Simulation summary

Calculations on Sr3WN3 (Cmcm) with DFT-r2SCAN yield a calculated band gap of 0.00 eV. Calculations on KLaCdBr6 (P-31c) with DFT-HSE06 yield a calculated band gap of 4.76 eV.